an adlayer of EtCp on Ir(211), 1.09 nm² cell
functional: r2SCAN+rVV10//rev-vdW-DF2
remark: not checked against measurements; a forced packing, past saturation
adsorbate formation energy averaged over the layer, 3.7 nm⁻², with chemical potentials set by CH₄(g) and H₂(g): 5.97 eV

O adatom layer on the (111) face of rhodium, in-plane cell area 1.01 nm²
functional: r2SCAN+rVV10//rev-vdW-DF2
remark: the slab's lower magnetic state isn't used
mean reaction energy per adsorbate for forming the adlayer from O₂(g), at 1.0 nm⁻²: -2.32 eV
mean reaction energy per adsorbate for forming the adlayer from O₂(g), at 4.0 nm⁻²: -2.25 eV
mean reaction energy per adsorbate for forming the adlayer from O₂(g), at 6.0 nm⁻²: -2.14 eV
mean reaction energy per adsorbate for forming the adlayer from O₂(g), at 7.9 nm⁻²: -2.08 eV
mean reaction energy per adsorbate for forming the adlayer from O₂(g), at 9.9 nm⁻²: -1.92 eV
mean reaction energy per adsorbate for forming the adlayer from O₂(g), at 11.9 nm⁻²: -1.77 eV

overlayer of N atoms on the mixed Mo/Si termination of tetragonal MoSi₂(110), in-plane cell area 1.25 nm²
functional: RPBE//rev-vdW-DF2
remark: not checked against measurements; the surface itself rearranges; at best metastable in rev-vdW-DF2; lies above a mixture of thinner and denser layers in rev-vdW-DF2; may be far too high, as forms that rebuild the surface were set aside
mean reaction energy per adsorbate for forming the adlayer from N₂(g), at 11.2 nm⁻²: 0.04 eV

adlayer of MoCp on Mo(111), in-plane cell area 1.55 nm²
functional: RPBE//rev-vdW-DF2
remark: not checked against measurements; at best metastable in rev-vdW-DF2; a forced packing, past saturation
mean energy of formation per adsorbate from Mo(s), CH₄(g) and H₂(g) at 5.8 per nm²: 7.63 eV